{"formula": "HfZrTiS6", "sg": "R3", "xc": "optB88-vdW", "hole mass (harmonic mean over directions) [m_e]": 0.625}
{"formula": "Rb2MnCl4Br2", "sg": "I4/mmm", "xc": "AM05+U+SOC", "remark": "doubtful: the gap is so narrow that the bands may be inverted", "hole mass (harmonic mean over directions) [m_e]": 1.479}
{"formula": "Al3AsSb2", "sg": "P3m1", "xc": "PBEsol", "hole mass (harmonic mean over directions) [m_e]": 0.182, "shear modulus (Hill average) [GPa]": 31.10, "Young's modulus (Hill average) [GPa]": 79.15, "elastic constant C11 [GPa]": 104.0, "elastic constant C12 [GPa]": 36.45}
{"formula": "LiCu2VSe3S", "sg": "Cm", "xc": "LDA", "remark": "doubtful", "hole mass (harmonic mean over directions) [m_e]": 0.591}